Computed values

When Al3GaO6 in R3 is calculated with SevenNet-l3i5 (machine-learned potential), the heat of formation is -2.7 eV atom⁻¹. We ran vdW-DF2 on WNb3Se7Te in P3m1, No. 156 (remark: doubtful: it includes the strain energy of another functional's geometry) and found that its heat of formation is -0.5 eV atom⁻¹. We ran PBEsol on Sc2LaAlO6 in R3, No. 146 and found that its heat of formation is -3.5 eV atom⁻¹. When B4Ge in R-3m, No. 166 is calculated with LDA, the heat of formation is 0.3 eV atom⁻¹. When PtNi3GeSi3 in Pm, No. 6 is calculated with PBEsol, the heat of formation is -0.6 eV atom⁻¹. We ran PBE on TmTb2Ni3Ga8 in Immm, No. 71 and found that its heat of formation is -0.6 eV atom⁻¹. We ran PBE on AgSnN in P63mc, No. 186 and found that its heat of formation is 0.4 eV atom⁻¹. We ran PBEsol on CdZn3O4 in Cm, No. 8 and found that its heat of formation is -1.3 eV atom⁻¹. We ran r2SCAN on VTaSi2 in Immm (remark: doubtful: it includes the strain energy of another functional's geometry) and found that its heat of formation is -0.2 eV atom⁻¹. We ran MACE-MPA-0 (machine-learned potential) on Ta3O2 in Aem2, No. 39 and found that its heat of formation is -1.5 eV atom⁻¹. We ran LDA on RbTiSSe in Pmm2, No. 25 and found that its heat of formation is -1.1 eV atom⁻¹. When TaRuIrCo in Pmmm, No. 47 is calculated with LDA, the heat of formation is -0.4 eV atom⁻¹. When Y5Al3O12 in P-1 is calculated with MACE-MPA-0 (machine-learned potential), the heat of formation is -3.4 eV atom⁻¹. We ran PBEsol on InGaAlN3 in P3m1, No. 156 and found that its heat of formation is -0.6 eV atom⁻¹. We ran SCAN on LaAgW2O8 (silver lanthanum double tungstate) in C2/m, No. 12 (remark: doubtful: it includes the strain energy of another functional's geometry) and found that its heat of formation is -2.5 eV atom⁻¹. We ran PBEsol on HfTi3NbN5 in I4mm, No. 107 and found that its heat of formation is -1.8 eV atom⁻¹.